DFT results

metal–ferroelectric–metal stack (P4mm PbZr0.5Ti0.5O3 (001) film, IrO2 (101) electrodes with O termination, short-circuited), 11 cation planes thick, ending in PbO, ordered alloy, rutile IrO2 strained to fit the film, single domain by r2SCAN+rVV10 (remark: not checked against measurements) → average out-of-plane polar cation–anion displacement in the bulk 0.42 Å
zinc oxide, zinc-site cerium (Ce_Zn), charge +2, no free-carrier scattering, 1e20 defects/cm³ by PBEsol (partly with r2SCAN force constants) + T-matrix and Boltzmann transport (remark: the same calculation in r2SCAN missed its lab check on dopants that give free carriers; the defect's scattering is probably a little low) → mean phonon-defect scattering rate τ⁻¹ at a frequency of 1.5 THz 120 ns⁻¹, mean phonon-defect scattering rate τ⁻¹ at a frequency of 2 THz 110 ns⁻¹, mean phonon-defect scattering rate τ⁻¹ at a frequency of 3 THz 74 ns⁻¹, mean phonon-defect scattering rate τ⁻¹ at a frequency of 4 THz 53 ns⁻¹
AlH(acac)* → AlH* + acac* step on the Al-terminated (10-11) facet of Ni2Al3, acac: acetylacetonate by harmonic transition-state theory on rev-vdW-DF2 (remark: this method missed its lab check on barriers) → lg(k_fwd/s⁻¹) at 200 °C 2.9, lg(k_fwd/s⁻¹) at 300 °C 4.7, lg(k_fwd/s⁻¹) at 400 °C 6.0, common logarithm of the rate constant of the back reaction in s⁻¹ per site, at 300 °C and unit coverages 5.5
the reaction cyclo[C(O)CH2CH2CCHCH2CH2CH]* + O* → cyclo[C(O)CCH2CH2CHCCH2CH2]* + OH* on Pt(111) by harmonic transition-state theory on RPBE//rev-vdW-DF2 → log10 k_fwd (s⁻¹ per site, unit coverages) at 200 °C 3.1, log10 k_fwd (s⁻¹ per site, unit coverages) at 300 °C 4.9, log10 k_fwd (s⁻¹ per site, unit coverages) at 400 °C 6.1, common logarithm of the rate constant of the back reaction in s⁻¹ per site, at 300 °C and unit coverages 4.4